Q: What does DFT (r2SCAN) give for MnFePd$_{6}$ in No. 123?
A: The bulk elastic modulus is 175 GPa.

Q: What does DFT (r2SCAN) give for the (331) surface of Li6O(PO4)Br in F-43m?
A: The surface energy is 0.70 J/m².